Simulation summary

When V_O in a-In-Ga-O (In:Ga = 3:1) (mean value over the sites) is calculated with HSE06 (relaxed in HSE06) + transition-state theory with r2SCAN prefactors (remark: a learned potential made the glass; not checked against measurements), the log10 of the vacancy hop rate (s⁻¹), lowest-barrier hop, charge state +2, 100 °C is 6.2, the log10 of the vacancy hop rate (s⁻¹), lowest-barrier hop, charge state +2, 250 °C is 8.1 and the log10 of the vacancy hop rate (s⁻¹), lowest-barrier hop, charge state +2, 400 °C is 9.2.